First-principles data

rev-vdW-DF2 run on (101)-oriented alpha-cristobalite SiO₂ with 4.9 Q3 Si-OH surface sites per nm², band of the antisymmetric N-C stretch of CH3 bonded to N (3 modes per cell) at the reacting site after the step B-O-H* + Hf(NMe2)4 → B-O-Hf(NMe2)3* + HNMe2 (earlier: BCl3 binds at O-H and loses Cl as HCl, then H2O replaces the grafted group's Cl with OH, releasing HCl (twice)), 1.6 nm² per periodic cell (remark: not checked against measurements; the product may have lower forms) finished: IR band intensity per simulation cell (electric field along the surface normal) = 20 km/mol